With PET-OMat-S (machine-learned potential), we obtain for TaMo2 (P4/mmm, #123) a second-order elastic constant C44 of 68.02 GPa, a VRH Poisson's ratio of 0.339, a speed of sound (longitudinal, polycrystalline) of 5.249 km/s, a v_t (polycrystal) of 2.593 km/s and an elastic-constant Debye temperature T_D of 340.5 K. Calculations on ScSbSe (I4/mmm, #139) with HSE06 yield a second-order elastic constant C44 of 25.55 GPa, a VRH Poisson's ratio of 0.304, a speed of sound (longitudinal, polycrystalline) of 4.568 km/s, a v_t (polycrystal) of 2.425 km/s and an elastic-constant Debye temperature T_D of 284.3 K. Calculations on In2AlNP2 (P3m1, #156) with HSE06 yield a second-order elastic constant C44 of 34.94 GPa, a VRH Poisson's ratio of 0.298, an estimated Vickers hardness (empirical correlation) of 6.367 GPa, a speed of sound (longitudinal, polycrystalline) of 5.660 km/s, a v_t (polycrystal) of 3.038 km/s and an elastic-constant Debye temperature T_D of 371.2 K. Calculations on Al4NAs2P (R3m) with LDA yield a second-order elastic constant C44 of 38.48 GPa, a VRH Poisson's ratio of 0.321, an estimated Vickers hardness (empirical correlation) of 5.503 GPa, a speed of sound (longitudinal, polycrystalline) of 6.365 km/s, a v_t (polycrystal) of 3.271 km/s and an elastic-constant Debye temperature T_D of 412.7 K. Calculations on BAl4As5 (I-4) with MACE-MPA-0 (machine-learned potential) yield a second-order elastic constant C44 of 46.00 GPa, a VRH Poisson's ratio of 0.310, an estimated Vickers hardness (empirical correlation) of 5.362 GPa, a speed of sound (longitudinal, polycrystalline) of 5.796 km/s, a v_t (polycrystal) of 3.042 km/s and an elastic-constant Debye temperature T_D of 365.1 K. With PET-OMAD-S (machine-learned potential), we obtain for Zn5SeTe4 (I-4) a second-order elastic constant C44 of 31.65 GPa, a VRH Poisson's ratio of 0.299, a speed of sound (longitudinal, polycrystalline) of 3.787 km/s, a v_t (polycrystal) of 2.028 km/s and an elastic-constant Debye temperature T_D of 225.4 K. With MACE-MPA-0 (machine-learned potential), we obtain for VIr5 (P4/mmm, #123) a second-order elastic constant C44 of 180.8 GPa, a VRH Poisson's ratio of 0.292, a speed of sound (longitudinal, polycrystalline) of 5.477 km/s, a v_t (polycrystal) of 2.969 km/s and an elastic-constant Debye temperature T_D of 406.5 K. Calculations on BaPtWO6 (P312, #149) with PET-OMAD-S (machine-learned potential) yield a second-order elastic constant C44 of 32.26 GPa, a VRH Poisson's ratio of 0.341, a speed of sound (longitudinal, polycrystalline) of 4.252 km/s, a v_t (polycrystal) of 2.090 km/s and an elastic-constant Debye temperature T_D of 281.9 K. With PET-OMat-S+D3(BJ) (machine-learned potential), we obtain for Li2InGaSe4 (I-4, #82) a second-order elastic constant C44 of 23.56 GPa, a VRH Poisson's ratio of 0.317, a speed of sound (longitudinal, polycrystalline) of 3.670 km/s, a v_t (polycrystal) of 1.900 km/s and an elastic-constant Debye temperature T_D of 219.0 K. With PET-OMat-S (machine-learned potential), we obtain for NbMoAl10 (P312, #149) a second-order elastic constant C44 of 106.9 GPa, a VRH Poisson's ratio of 0.179, a speed of sound (longitudinal, polycrystalline) of 7.583 km/s, a v_t (polycrystal) of 4.741 km/s and an elastic-constant Debye temperature T_D of 619.5 K. With MACE-MPA-0 (machine-learned potential), we obtain for BaAuSi3 (I4mm) a second-order elastic constant C44 of 47.50 GPa, a VRH Poisson's ratio of 0.285, a speed of sound (longitudinal, polycrystalline) of 4.282 km/s, a v_t (polycrystal) of 2.346 km/s and an elastic-constant Debye temperature T_D of 282.0 K. With GAM, we obtain for LiOsF6 (P312, #149) a second-order elastic constant C44 of 12.08 GPa, a highest spin magnetic moment among all atomic sites of 2.199 μB, a VRH Poisson's ratio of 0.276, a speed of sound (longitudinal, polycrystalline) of 3.074 km/s, a v_t (polycrystal) of 1.709 km/s and an elastic-constant Debye temperature T_D of 242.3 K. Calculations on Mn4Pd4Ge (I4/mmm, #139) with PET-OMat-S (machine-learned potential) (remark: not the ground state) yield a second-order elastic constant C44 of 52.61 GPa, a VRH Poisson's ratio of 0.380, a speed of sound (longitudinal, polycrystalline) of 4.014 km/s, a v_t (polycrystal) of 1.766 km/s and an elastic-constant Debye temperature T_D of 241.2 K. Calculations on CrGe4 (Im-3m, #229) with PBEsol yield a second-order elastic constant C44 of 67.33 GPa, a highest spin magnetic moment among all atomic sites of 1.422 μB, a VRH Poisson's ratio of 0.269, a speed of sound (longitudinal, polycrystalline) of 5.006 km/s, a v_t (polycrystal) of 2.815 km/s and an elastic-constant Debye temperature T_D of 357.8 K. Calculations on Y3Sc2AlN6 (P3m1, #156) with PBEsol yield a second-order elastic constant C44 of 128.1 GPa, a VRH Poisson's ratio of 0.238, a speed of sound (longitudinal, polycrystalline) of 8.161 km/s, a v_t (polycrystal) of 4.787 km/s and an elastic-constant Debye temperature T_D of 685.5 K. With PET-MAD-S 1.6 (machine-learned potential), we obtain for Sc3CuZn3Si2 (P-62m, #189) a second-order elastic constant C44 of 85.78 GPa, a VRH Poisson's ratio of 0.211, a speed of sound (longitudinal, polycrystalline) of 5.897 km/s, a v_t (polycrystal) of 3.568 km/s and an elastic-constant Debye temperature T_D of 464.3 K. With rVV10, we obtain for RuNiMgGa (F-43m, #216) a second-order elastic constant C44 of 85.42 GPa, a VRH Poisson's ratio of 0.290, a speed of sound (longitudinal, polycrystalline) of 5.542 km/s, a v_t (polycrystal) of 3.015 km/s and an elastic-constant Debye temperature T_D of 416.6 K. Calculations on TaNi2B2 (I4/mmm) with SevenNet-l3i5 (machine-learned potential) yield a second-order elastic constant C44 of 110.7 GPa, a VRH Poisson's ratio of 0.329, a speed of sound (longitudinal, polycrystalline) of 6.052 km/s, a v_t (polycrystal) of 3.053 km/s and an elastic-constant Debye temperature T_D of 476.4 K. With PBEsol, we obtain for Tl2At3 (I41/amd, #141) a second-order elastic constant C44 of 3.73 GPa, a VRH Poisson's ratio of 0.362, a speed of sound (longitudinal, polycrystalline) of 1.871 km/s, a v_t (polycrystal) of 0.870 km/s and an elastic-constant Debye temperature T_D of 85.67 K. With PET-MAD-S 1.6 (machine-learned potential), we obtain for MgCdZn3Se5 (R3m, #160) a second-order elastic constant C44 of 18.78 GPa, a VRH Poisson's ratio of 0.316, a speed of sound (longitudinal, polycrystalline) of 4.150 km/s, a v_t (polycrystal) of 2.152 km/s and an elastic-constant Debye temperature T_D of 246.6 K. Calculations on FeIrSi2 (P4/mmm) with MACE-MPA-0 (machine-learned potential) (remark: doubtful: it relaxed to a cell whose proportions differ from the given one's by over 8%) yield a second-order elastic constant C44 of 56.56 GPa, a VRH Poisson's ratio of 0.413, a speed of sound (longitudinal, polycrystalline) of 5.955 km/s, a v_t (polycrystal) of 2.294 km/s and an elastic-constant Debye temperature T_D of 338.4 K. Calculations on CaSn2 (P-3m1, #164) with optPBE-vdW yield a second-order elastic constant C44 of 23.80 GPa, a VRH Poisson's ratio of 0.296, a speed of sound (longitudinal, polycrystalline) of 3.447 km/s, a v_t (polycrystal) of 1.854 km/s and an elastic-constant Debye temperature T_D of 196.2 K. With MACE-MPA-0 (machine-learned potential), we obtain for TiNb5Sb2 (P-4m2, #115) a second-order elastic constant C44 of 83.18 GPa, a VRH Poisson's ratio of 0.292, a speed of sound (longitudinal, polycrystalline) of 5.976 km/s, a v_t (polycrystal) of 3.240 km/s and an elastic-constant Debye temperature T_D of 406.3 K. Calculations on LuPdCuSn (F-43m, #216) with HSE06 yield a second-order elastic constant C44 of 50.43 GPa, a VRH Poisson's ratio of 0.369, a speed of sound (longitudinal, polycrystalline) of 3.772 km/s, a v_t (polycrystal) of 1.719 km/s and an elastic-constant Debye temperature T_D of 219.4 K.